First-principles data

cubic SrPd2(100) deposited on hexagonal YCuO2(10-10) | r²SCAN+rVV10 (remark: this method failed a lab check: work of separation) | work of separation (WoS): 1.05 J/m^2
body-centered cubic Mo(100)/cubic SrSe(100), fit 2 | r²SCAN+rVV10 with HSE06 band edges (remark: this method failed a lab check: a barrier's change between two metals on one substrate) | ΦBn: 0.422 eV | ΦBp: 2.52 eV